Calculated properties

HSE06 hybrid DFT run on tetragonal Cu2 Pt3 in P4/m, tetragonal, neutral Pt vacancy defect (v_Pt) (next to 6 Cu and 6 Pt), supercell of 30 atoms finished: density of states within about 0.4 eV of the Fermi level = 0.537 states/eV per atom
HSE06 hybrid DFT run on hexagonal Cu6 Pt1 Zn1 in P-6m2, hexagonal, Au-on-Cu substitution (Au_Cu) (site 1 of 2), 1/18 substitution finished: density of states within about 0.4 eV of the Fermi level = 0.261 states/eV per atom